Calculated properties

When the reaction B-O + HBr → B-Br + H-O of one molecule with one B-O bond in Si28B6P4O75 glass (a borophosphosilicate with Si, B and P in the atomic proportions 14:3:2) (one representative bond, r = 1.38 Å, attacked atom B (neighbors O ×3), leaving atom O (neighbors B ×1, P ×1, bond angle 142°)) is calculated with r²SCAN on r²SCAN+rVV10 geometries (remark: not checked against measurements; the glass is a bond-switching model), the pre-reactive complex energy relative to the separated reactants (free molecule and empty glass) is 0.30 eV.